DFT results

| compound | symmetry | system | functional | result | measured |
|---|---|---|---|---|---|
| stannite Cu2MnSnSe4 | I-42m | - | r²SCAN | mass density 5.40 g/cm3; formation energy ΔE$_{cp}$ relative to the most competing phases 12 meV per atom; E$_{coh}$ 3.54 eV atom⁻¹ | density 5.43 g/cm³ (tetragonal, X-ray density) |
| KMgMoF$_{6}$ | No. 51 | - | r²SCAN | mass density 3.44 g/cm3; E$_{coh}$ 4.62 eV atom⁻¹ | - |
| NaPtAs | No. 62 | - | r²SCAN | mass density 8.84 g/cm3; E$_{coh}$ 3.75 eV atom⁻¹; DOS at E$_{F}$ 0.38 per eV per atom | - |
| CsRbAu2 | Fm-3m | - | r2SCAN+rVV10 | mass density 7.29 g/cm3; E$_{coh}$ 2.58 eV atom⁻¹ | - |
| zinc metavanadate (ZnV$_{2}$O$_{6}$) | No. 139 | - | r2SCAN+U | mass density 1.79 g/cm3; formation energy ΔE$_{cp}$ relative to the most competing phases 29 meV per atom | ZnV2O6 (C2): density 4350 kg/m³ |
| Li$_{3}$Ni$_{3}$MnO$_{8}$ | No. 12 | - | r²SCAN | mass density 4.71 g/cm3; formation energy ΔE$_{cp}$ relative to the most competing phases 32 meV per atom; E$_{coh}$ 4.63 eV atom⁻¹; DOS at E$_{F}$ 0.25 per eV per atom | - |
| palladium chloride (PdCl$_{2}$) | No. 12 | - | r2SCAN+rVV10 | mass density 4.29 g/cm3; formation energy ΔE$_{cp}$ relative to the most competing phases 41 meV per atom; E$_{coh}$ 3.01 eV atom⁻¹ | PdCl2 (phase not stated): density 4 g/cm³ (291 K), cohesive energy 2.83 eV per atom (heats of formation) |
| NaUN$_{2}$ | No. 15 | - | r²SCAN | mass density 8.16 g/cm3; formation energy ΔE$_{cp}$ relative to the most competing phases 6 meV per atom; E$_{coh}$ 5.30 eV atom⁻¹ | - |
| lead monoxide (PbO) | No. 225 | - | r²SCAN | mass density 10.45 g/cm3; E$_{coh}$ 3.83 eV atom⁻¹; DOS at E$_{F}$ 0.013 per eV per atom | PbO (phase not stated): density 9.53 g/cm³, cohesive energy 661.5 kJ/mol (298 K) |
| Nb$_{2}$Mo$_{2}$O$_{11}$ | No. 12 | - | r²SCAN | mass density 4.36 g/cm3; formation energy ΔE$_{cp}$ relative to the most competing phases 32 meV per atom; E$_{coh}$ 6.12 eV atom⁻¹ | - |
| LuIr3B2 | P6/mmm | - | GGA-PBE | mass density 15.98 g/cm3; E$_{coh}$ 7.10 eV atom⁻¹; DOS at E$_{F}$ 0.29 per eV per atom | - |
| Na7Bi3O10 | C2 | - | r²SCAN | mass density 5.94 g/cm3; formation energy ΔE$_{cp}$ relative to the most competing phases 4 meV per atom; E$_{coh}$ 3.65 eV atom⁻¹ | - |
| barium nickel tungstate (Ba$_{2}$NiWO$_{6}$) | No. 139 | no spin | r2SCAN+U | mass density 7.52 g/cm3 | - |
| Ti2Al | P-6m2 | - | r²SCAN | mass density 4.07 g/cm3; formation energy ΔE$_{cp}$ relative to the most competing phases 47 meV per atom; E$_{coh}$ 4.62 eV atom⁻¹; DOS at E$_{F}$ 0.75 per eV per atom | - |
| CoSbO4 | Cmm2 | - | r2SCAN+U | mass density 6.26 g/cm3; formation energy ΔE$_{cp}$ relative to the most competing phases 50 meV per atom | - |
| La$_{2}$MnO$_{4}$ | No. 64 | - | r2SCAN+U | mass density 6.40 g/cm3 | - |
| LiPd2Cd | Fm-3m | - | r²SCAN | mass density 8.93 g/cm3; formation energy ΔE$_{cp}$ relative to the most competing phases -14 meV per atom; E$_{coh}$ 3.17 eV atom⁻¹; DOS at E$_{F}$ 0.18 per eV per atom | - |
| Cs$_{2}$ThCl$_{6}$ | No. 225 | - | GGA-PBE | mass density 3.44 g/cm3; formation energy ΔE$_{cp}$ relative to the most competing phases 7 meV per atom; E$_{coh}$ 4.03 eV atom⁻¹ | - |
| CeRhAs | No. 186 | - | r²SCAN | mass density 8.78 g/cm3; E$_{coh}$ 5.35 eV atom⁻¹ | - |
| Li2CO3 | P42mc | - | r²SCAN | mass density 1.78 g/cm3; formation energy ΔE$_{cp}$ relative to the most competing phases 33 meV per atom; E$_{coh}$ 5.21 eV atom⁻¹ | Li2CO3 (monoclinic, C2/c): density 2.11 g/cm³ |
| beryllium tetrafluoroborate (Be(BF$_{4}$)$_{2}$) | No. 122 | - | r²SCAN | mass density 1.84 g/cm3; formation energy ΔE$_{cp}$ relative to the most competing phases 32 meV per atom; E$_{coh}$ 5.21 eV atom⁻¹ | - |
| NiCr2S2Cl4 | P-1 | - | r2SCAN+rVV10 | mass density 3.43 g/cm3; E$_{coh}$ 3.83 eV atom⁻¹ | - |
| RaThBr$_{6}$ | No. 132 | - | r2SCAN+rVV10 | mass density 4.96 g/cm3; formation energy ΔE$_{cp}$ relative to the most competing phases 99 meV per atom; E$_{coh}$ 4.19 eV atom⁻¹ | - |
| Sc$_{4}$B$_{5}$C$_{11}$ | No. 6 | - | GGA-PBE | mass density 3.39 g/cm3; E$_{coh}$ 7.07 eV atom⁻¹; DOS at E$_{F}$ 0.18 per eV per atom | - |